## La₄AlSn₃ in Pmm2, neutral La-site vacancy (V_La) (next to 1 Al and 6 Sn), 32-atom simulation cell
GGA-PBEsol results
density of states N(E) averaged over approximately E_F ± 0.4 eV: 0.850 states/eV per atom

## Y4C2Te in P21/m, neutral Te vacancy, 28-atom cell, from the pure elements
GGA-PBEsol results
defect formation energy: 3.80 eV

## La₈PtAu₂, slab model of the (110) surface, thickness: approx. 10 Å, indexing: ordered cell, substitution: Lu for outermost La
r²SCAN results
work function φ: 3.01 eV

## YScIn₂N₄ in I4/mmm, neutral interstitial F atom (Fᵢ), 32-atom simulation cell
r²SCAN results
largest host-atom relaxation distance: 1.629 Å

## VSn₄Se₁₀ in C2/m, 2D sheet, 2-layer stack
PBEsol+DMFT results
maximum instantaneous local moment of a d shell: 1.965 μB

## Nb₂VMo in Fm3̄m
r²SCAN results
cell volume per atom: 16.2 Å^3/atom

## YZr2Ga in Cmcm, (110) surface, 8.3 Å film
HSE12s results
work function φ: 3.10 eV

## Pt₆Ni₅Si(010) surface in Cmmm, 11.5 Å slab
GGA-PBEsol results
specific surface energy: 2.42 J/m2

## ordered Sb₂Se₁.₅Te₁.₅ in Cm, substitutional As impurity at the Te site (As_Te) (site 2 of 3), substitution level 1/9
TASK results
calculated widest DOS gap near the Fermi level E_F: 0.361 eV
calculated occupied-unoccupied gap: 0.000 eV
observed: undoped Sb2Se1.5Te1.5 (alloy): optical gap 0.09 eV (optical properties)

## Ta₂MoPd in P4/mmm, substitutional W impurity at the Mo site (W_Mo), substitution level 1/8
r²SCAN results
a: 3.256 Å
unit-cell edge length c: 6.263 Å
avg. dopant–NN distance (8 neighbors): 2.751 Å
lattice volume change on a per-atom basis: 0.087 %

## Mg₂Pd₄Sn₃, slab model of the (001) surface, thickness ≈ 9 Å, indexed as {0001} in the underlying hexagonal cell, Pb substituted for the outermost Sn
LDA results
density of states N(E) averaged over approximately E_F ± 0.2 eV: 0.411 states/eV per atom

## ScPd, slab model of the (110) surface, ≈9 Å thick, Sc → Y substitution at the outermost Sc sites
GGA-PBEsol results
mean NN distance: 2.700 Å
z_max − z_min of the atomic positions: 8.603 Å
separation between a replacement atom and the closest atom in the rest of the thin film: 2.719 Å

## HfMnIr₂Co₂Al₂ in P4̄m2, substitutional Ga impurity at the Al site (Ga_Al) (8-fold site), substitution level 1/8
r²SCAN results
energy of substitution: 0.76 eV

## tetragonal calcium tungstate, substitutional Pb impurity at the Ca site (Pb_Ca), 12.5% Pb-doped
HSE06 results
calculated widest DOS gap near the Fermi level E_F: 5.135 eV
calculated occupied-unoccupied gap: 5.135 eV

## RbNaTeBr₆(112̄0) surface in P312, 14.7 Å slab
GGA-PBEsol results
E_vac − E_CBM: 4.73 eV

## chalcocyanite (copper sulfate), neutral Cu interstitial (Cuᵢ), 48-atom simulation cell
r²SCAN results
remark: not the ground state
largest host-atom relaxation distance: 0.190 Å

## ZnIn2VO6 in P1, neutral In vacancy (site 1 of 2), 30-atom cell
r²SCAN+D3(BJ)-ATM results
cell spin magnetic moment: 0.000 μB
highest spin magnetic moment among all atomic sites: 0.000 μB

## MoNCl3 in P-1, neutral N vacancy (site 2 of 2), 40-atom cell
r²SCAN+rVV10 results
largest host-atom relaxation distance: 0.933 Å

## YZnRhGe₂ in I4̄m2
r²SCAN+rVV10 results
density of states N(E) averaged over approximately E_F ± 0.2 eV: 0.353 states/eV per atom

## ordered Sn₀.₁₂₅Ge₀.₈₇₅ in Imm2, neutral Sn-site vacancy (V_Sn), 32-atom host supercell, Ge-rich regime
LDA results
remark: doubtful: it includes the strain energy of another functional's geometry
defect formation energy: 3.08 eV

## FrRb₂Br₃ in P3̄m1
GGA-PBEsol results
elastic stiffness c13: 10.94 GPa
elastic stiffness c33: 18.29 GPa
elastic stiffness c44: 10.47 GPa
Voigt-Reuss-Hill Poisson ratio ν_VRH: 0.294
polycrystalline P-wave velocity: 2.298 km/s
aggregate shear-wave velocity V_S: 1.241 km/s

## YSc₅Ga₂O₂ in Amm2
GGA-PBEsol results
cell volume per atom: 16.8 Å^3/atom

## SnSi5C3Ge3 in Pmm2, As substituting for C (site 1 of 3), 1 in 12
r²SCAN results
energy of substitution: -0.39 eV

## ScMo₅ in Cmmm
HSE06 results
remark: doubtful: it includes the strain energy of another functional's geometry
formation energy from the elements: 0.05 eV/atom

## Ra₂TeF₂ in I4/mmm
PET-MAD-S 1.6 (machine-learned potential) results
lowest q = 0 optical phonon frequency ν_opt (minus sign if imaginary): 49.10 cm-1

## ordered SiSe₀.₂₅S₀.₇₅ in C2
HSE06 results
calculated band gap: 0.78 eV

## ZrPt2Se5Te in Cm
optB88-vdW results
remark: doubtful
conduction-band effective mass: 0.58 mₑ

## Rb₃Na₂AuSb₂ in R3̄m, substitutional Bi impurity at the Sb site (Bi_Sb), substitution level 1/8
HSE06 results
calculated widest DOS gap near the Fermi level E_F: 1.265 eV
calculated occupied-unoccupied gap: 1.265 eV

## BiSb₃SeTe₅, substitutional Pb impurity at the Sb site (Pb_Sb) (site 2 of 3) in a sheet, substitution level 1/6
PBEsol+D3 results
remark: doubtful
work function φ: 5.12 eV

## Li₂PdBr₆ in P3̄1m, 2D sheet, 3-layer stack
vdW-DF2 results
calculated band gap: 0.80 eV

## Sn2Ge5Si in Pm, neutral Sn vacancy (next to 2 Ge and 2 Si), 32-atom cell, from the pure elements
PET-OMAD-S (machine-learned potential) results
defect formation energy: 2.65 eV

## ZrSn₃S₅Te₃ in P3m1
MS-PBEl results
density of states N(E) averaged over approximately E_F ± 0.4 eV: 0.244 states/eV per atom